Simulation summary

NH3 adsorbed on Cu(100), with half a layer of Cl in fourfold hollows (c(2×2)), coverage 0.99 per nm², intact
functional: vdW-DF2
remark: not checked against measurements
adsorption energy (negative if bound): -0.19 eV

SiH3 on clean Ir(111), associative (non-dissociative) adsorption at 0.98 nm⁻²
functional: vdW-DF2
remark: the same calculation in r2SCAN+rVV10 missed its lab check; at best metastable, as a reacted form is lower in r2SCAN+rVV10
adsorption energy (negative if bound): -2.35 eV

InMe3 adsorbed on bare InP(110), coverage 0.68 per nm², intact
functional: ωB97M-V//r2SCAN+rVV10
remark: the same calculation in r2SCAN+rVV10 missed its lab check; partly dissociated, with a bond stretched by over 18%; at best metastable, as a reacted form is lower in r2SCAN+rVV10
adsorption energy (negative if bound): -1.44 eV

cyclo[CH2CH2CH2CHCH] adsorbed on Co/Si-terminated CoSi2(110)
functional: optB88-vdW//rev-vdW-DF2
remark: the same calculation in rev-vdW-DF2 missed its lab check
adsorption energy (negative if bound): -1.49 eV
formation energy (against CH4(g) and H2(g)): 3.31 eV

SiH2(NHtBu)2 adsorbed on Ru(0001), with a full layer of H in fcc hollows, coverage 0.63 per nm², intact
functional: vdW-DF2
remark: not checked against measurements; at best metastable, as a reacted form is lower in r2SCAN+rVV10
adsorption energy (negative if bound): 0.40 eV

aniline adsorbed on bare RuO2(110), associative (non-dissociative) adsorption at 0.85 nm⁻²
functional: r2SCAN+rVV10
remark: this method missed its lab check; the slab's magnetism is unchecked; the slab's magnetism is probably much exaggerated
adsorption energy (negative if bound): -2.50 eV

Cr(CO)6 on a β-Si3N4(0001) substrate with NH2 and NH areal densities of 6.0 and 6.0 nm⁻², respectively, associative (non-dissociative) adsorption at 0.67 nm⁻²
functional: HSE06-D3//r2SCAN+rVV10
remark: not checked against measurements
adsorption energy (negative if bound): -0.48 eV

trifluoroacetylacetone (enol) adsorbed on TiN(111), with a full layer of NH in the places of the next N, coverage 1.08 per nm², intact
functional: vdW-DF2
remark: not checked against measurements; an idealized termination
adsorption energy (negative if bound): -0.67 eV

MoH2Cp2 adsorbed on Mo(110) precovered with 6.8 O per nm², 1.75 nm² cell
functional: rev-vdW-DF2
remark: this method missed its lab check on clean surfaces
adsorption energy (negative if bound): -3.05 eV

HCOOH adsorbed on hydroxylated hexagonal La2O3(0001), with 10.0 OH per nm², coverage 0.83 per nm², intact
functional: HSE06-D3//r2SCAN+rVV10
remark: not checked against measurements; one of several forms of this termination; the surface is metastable, as it has a lower form; at best metastable, as a reacted form is lower in r2SCAN+rVV10; a bond of the surface opens
adsorption energy (negative if bound): -0.68 eV

AlMe adsorbed on α-cristobalite SiO2(101) with 4.9 single silanols per nm², associative (non-dissociative) adsorption at 0.61 nm⁻²
functional: RPBE-D3//r2SCAN+rVV10
remark: the same calculation in r2SCAN+rVV10 missed its lab check
adsorption energy (negative if bound): -0.55 eV

octafluorocyclobutane adsorbed on amorphous InGaZnO4 with 6.9 OH per nm², associative (non-dissociative) adsorption at 0.86 nm⁻²
functional: ωB97M-V//r2SCAN+rVV10
remark: not checked against measurements; one small patch, and a learned potential made the glass; the surface is metastable, as it has a lower form
adsorption energy (negative if bound): -0.56 eV

MoO2I2 adsorbate on the Si termination of hexagonal MoSi2(10-11)
functional: optB88-vdW//rev-vdW-DF2
remark: the same calculation in rev-vdW-DF2 missed its lab check
adsorption energy (negative if bound): -3.61 eV
formation energy (against Mo(s), HI(g), H2O(g) and H2(g)): -4.52 eV

WCl6 adsorbed on OH-terminated amorphous HfO2 (6.7 OH nm⁻²), associative (non-dissociative) adsorption at 0.84 nm⁻²
functional: ωB97M-V//r2SCAN+rVV10
remark: not checked against measurements; one small patch, and a learned potential made the glass; at best metastable, as a reacted form is lower in r2SCAN+rVV10; a bond of the surface opens
adsorption energy (negative if bound): -1.75 eV

Al(CH3CH(CH3)O)(N(CH3)2)2 adsorbed on Al-terminated Al3Ti(110)
functional: optB88-vdW//rev-vdW-DF2
remark: the same calculation in rev-vdW-DF2 missed its lab check
adsorption energy (negative if bound): -3.07 eV
formation energy (against Al(s), CH4(g), H2O(g), NH3(g) and H2(g)): 1.25 eV

PH3 on fluorinated cubic bixbyite Y2O3(111) with F_br at 3.1 nm⁻², associative (non-dissociative) adsorption at 0.52 nm⁻²
functional: r2SCAN+rVV10
remark: not checked against measurements
adsorption energy (negative if bound): -0.58 eV